Computed values

- a regular Si atom (as a self-trapping site) near the interface of monoclinic HfO2(001) on amorphous SiO2, 0.6 Å into the amorphous SiO2 from interface 1, at a site bonded to 4 O: HSE06 (remark: one site in one model; a metastable level; includes a wider rearrangement of the stack; the carrier is trapped on other atoms nearby; this method missed its lab check; includes rebonding) vertical level above valence band of monoclinic HfO2 (charge -2 to -1) 2.29 eV, relaxation energy after the vertical transition (charge -2 to -1) 2.46 eV, mass-weighted displacement ΔQ between the charge states (-1/-2) 17.2 amu^½ Å